Simulation summary

With r2SCAN+rVV10, we obtain for a normal near-interfacial Ge-Ge bond in a nitrided-GeO2-on-Ge structure ((001) orientation) (1.1 Å into the Ge from interface 2, total charge 0, reaction: among the atoms of Ge-Ge + NH3, a step that breaks Ge-N, Ge-Ge and N-H and forms Ge-H, Ge-H, Ge-O and Ge-N) (remark: one path at one site in one model; an end point may not be fully relaxed; the path dips below its start; not checked against measurements) an energy of the reaction-path starting point relative to the neutral site and NH3 at infinite separation of 0.25 eV.